VSe (vanadium(II) selenide) (space group P63/mmc)
functional: DFT-PBEsol
remark: not the ground state
orientation-averaged ρλ product: 12.24 10⁻¹⁶ Ω m²
(ρλ)_ab: 20.10 10⁻¹⁶ Ω m²
out-of-plane (c-axis) ρλ product: 6.872 10⁻¹⁶ Ω m²

rock-salt TaC (space group Fm-3m), at 5 GPa
functional: DFT-PBEsol
electrical resistivity at 300 K: 13.9 μΩ cm
experiment: TaC (fcc, Fm-3m) at ambient pressure: resistivity = 30 μΩ cm (293 K)